selenium incorporated in the film on the Si site surrounded by 6 Ti and 2 Si atoms (site 5) in wide sample 4 of silicon contacted with amorphous Ti₀.₅₀Si₀.₅₀ was studied in r2SCAN, where its excess volume introduced by the dopant equals 4.35 Å3, its energy change remaining after removal of the dopant equals 0.00042 eV and its residual volume change after dopant removal (absolute value) equals 0.084 Å3. S for Ge in the film (site 2, with 2 Ni and 3 Ge as neighbours) at a contact of amorphous Ni0.50Ge0.50 on Ge, sample 3 was studied in r2SCAN, where its excess volume introduced by the dopant equals -3.85 Å3, its energy change remaining after removal of the dopant equals 0.00065 eV and its residual volume change after dopant removal (absolute value) equals 0.045 Å3. the tin impurity in a cavity of the amorphous Ti₀.₅₀Si₀.₅₀ overlayer at its contact with the silicon substrate (site 2, neighbouring 1 Ti and 6 Si, sample 4) was studied in r2SCAN, where its excess volume introduced by the dopant equals 25.9 Å3, its energy change remaining after removal of the dopant equals 0.00045 eV and its residual volume change after dopant removal (absolute value) equals 0.034 Å3. sample 3 of the Si₀.₅Ge₀.₅/amorphous Ti₀.₆₂(Si,Ge)0.38 junction with Si replaced by Sn at site 1 of plane 1 (neighbour shell of 3 Ti, 2 Ge and 1 Si) was studied in r2SCAN, where its excess volume introduced by the dopant equals 8.09 Å3, its energy change remaining after removal of the dopant equals 0.00028 eV and its residual volume change after dopant removal (absolute value) equals 0.032 Å3. In substituting for Si in plane 2 (site 1, 4 Si neighbors) at the a-Ti₀.₃₃Si₀.₆₇/Si interface, sample 2 was studied in r2SCAN, where its excess volume introduced by the dopant equals 9.03 Å3, its energy change remaining after removal of the dopant equals 0.00024 eV and its residual volume change after dopant removal (absolute value) equals 0.40 Å3. Within r2SCAN, B substituting for Si in plane 5 (site 1, 4 Si neighbors) at the a-Ti₀.₅₀Si₀.₅₀/Si interface, sample 1 is found to have an excess volume introduced by the dopant of -12.1 Å3, an energy change remaining after removal of the dopant of 0.00069 eV and a residual volume change after dopant removal (absolute value) of 0.10 Å3. a-Ti₀.₃₃(Si,Ge)0.67/Si₀.₅Ge₀.₅ contact sample #2 with B_Ge at film site #1 (1 Ti + 4 Ge coordination) was studied in r2SCAN, where its excess volume introduced by the dopant equals -9.99 Å3, its energy change remaining after removal of the dopant equals -0.00038 eV and its residual volume change after dopant removal (absolute value) equals 0.10 Å3. sulfur incorporated in the film on the Si site surrounded by 6 Ti and 2 Si atoms (site 15) in wide sample 8 of silicon contacted with amorphous Ti₀.₅₀Si₀.₅₀ was studied in r2SCAN, where its excess volume introduced by the dopant equals 3.59 Å3, its energy change remaining after removal of the dopant equals 0.0025 eV and its residual volume change after dopant removal (absolute value) equals 0.070 Å3. Within r2SCAN, a-Ti₀.₅₀Si₀.₅₀/Si contact sample #1 with Si-site Al in the film (site #7, neighbors 6 × Ti, 2 × Si) is found to have an excess volume introduced by the dopant of 2.19 Å3, an energy change remaining after removal of the dopant of 0.00042 eV and a residual volume change after dopant removal (absolute value) of 0.17 Å3. Within r2SCAN, a-Ni₀.₅₀Ge₀.₅₀/Ge contact sample #1 with Ge-site C in the film (site #3, neighbors 1 × Ni, 3 × Ge) is found to have an excess volume introduced by the dopant of -19.0 Å3, an energy change remaining after removal of the dopant of -0.025 eV and a residual volume change after dopant removal (absolute value) of 2.9 Å3. P substituting for Si in plane 3 (site 1, 4 Si neighbors) at the a-Ti₀.₃₃Si₀.₆₇/Si interface, sample 3 was studied in r2SCAN, where its excess volume introduced by the dopant equals -2.24 Å3, its energy change remaining after removal of the dopant equals 0.00054 eV and its residual volume change after dopant removal (absolute value) equals 0.25 Å3. a-Ti₀.₅₀Si₀.₅₀/Si contact sample #9 with Si-site Ga in the film (site #5, neighbors 7 × Ti, 1 × Si) was studied in r2SCAN, where its excess volume introduced by the dopant equals 1.68 Å3, its energy change remaining after removal of the dopant equals 0.00078 eV and its residual volume change after dopant removal (absolute value) equals 0.27 Å3.